Calculated properties

Task: estimate the PBEsol ΔSCF on r²SCAN+rVV10 geometries result for a surface Ni atom (bonded to 4 Si, and to Mg of the adsorbate; level with the adsorbate-free surface's top heavy atom) beside reacted MgCp2 (split into C5H5Mg (on Ni) and C5H5 (on Ni and Si)) on NiSi(010) (clean surface, Pnma indexing, b = shortest axis) (coverage = 0.89/nm2) (remark: its lab check passed, but had no case like this; the thin slab distorts; the surface is metastable, as it has a lower form; other products may be lower).
Answer: core-level Ni 2p3/2 binding-energy shift (relative to the substrate's own line) -0.63 eV